Computed values

Ga2O3 (amorphous), O atom (of a hydroxyl; neighbours Ga at 1.92 Å (which has 3 O), Ga at 1.96 Å (5 O); H at 0.978 Å; 0.98 Å from the defect) at interstitial H (charge -1; as a hydroxyl; nearest metals Ga at 2.5 Å, Ga at 2.5 Å, Ga at 2.8 Å, Ga at 2.9 Å and Ga at 3.1 Å)
functional: DFT (r2SCAN)
remark: not checked against measurements; a learned potential made the glass; metals trap two of the electrons; without the cell's charged background, about 0.2 eV higher per unit of positive charge; with the core hole its sign may differ
ΔEB(O 1s, initial state) with respect to the pristine-film O average: -0.07 eV
O 1s binding energy shift in the initial-state approximation, relative to the same atom without the defect: -0.49 eV